DFT results

Cu2 Ni1 O4 Ti1 (P2/c) / r2SCAN+DMFT at 600 K with no U on the anions / photon energy at which an insulator's DMFT absorption coefficient reaches 5 μm⁻¹: 1.9 eV / DMFT solar absorptance of a 200 nm film: 45 % / DMFT absorption coefficient at 633 nm: 6.7 per μm / reflectivity at 633 nm (DMFT): 27 % / paramagnetic-phase gap from DMFT optics: 1.5 eV
columbite-type NiV2O6 / r2SCAN+DMFT at 600 K with no U on the anions / photon energy at which an insulator's DMFT absorption coefficient reaches 5 μm⁻¹: 2.3 eV / DMFT solar absorptance of a 200 nm film: 24 % / DMFT absorption coefficient at 633 nm: 0.0 per μm / reflectivity at 633 nm (DMFT): 25 % / paramagnetic-phase gap from DMFT optics: 2.2 eV
Ni7GeO12 (C2) / r2SCAN+DMFT at 600 K with no U on the anions / photon energy at which an insulator's DMFT absorption coefficient reaches 5 μm⁻¹: 0.7 eV / DMFT solar absorptance of a 200 nm film: 94 % / DMFT absorption coefficient at 633 nm: 20.7 per μm / reflectivity at 633 nm (DMFT): 26 %
Fe2 K3 O4 (Fdd2) / PBEsol+DMFT at 600 K with no U on the anions / photon energy at which an insulator's DMFT absorption coefficient reaches 5 μm⁻¹: 3.1 eV / DMFT absorption coefficient at 633 nm: 1.2 per μm / reflectivity at 633 nm (DMFT): 10 % / DMFT-calculated solar absorptivity of the insulator at a film thickness of 200 nm: 20 %
B4 Mg3 Mn5 O16 (P1) / PBEsol+DMFT at 600 K with no U on the anions / photon energy at which an insulator's DMFT absorption coefficient reaches 5 μm⁻¹: 3.0 eV / DMFT absorption coefficient at 633 nm: 1.4 per μm / reflectivity at 633 nm (DMFT): 12 % / paramagnetic-phase gap from DMFT optics: 1.7 eV / DMFT-calculated solar absorptivity of the insulator at a film thickness of 200 nm: 17 %
Hf1 O9 V3 (Cc) / r2SCAN+DMFT at 600 K with no U on the anions / photon energy at which an insulator's DMFT absorption coefficient reaches 5 μm⁻¹: 1.1 eV / DMFT-calculated solar absorptivity of the insulator at a film thickness of 200 nm: 50 % / DMFT absorption coefficient at 633 nm: 3.8 per μm / reflectivity at 633 nm (DMFT): 11 %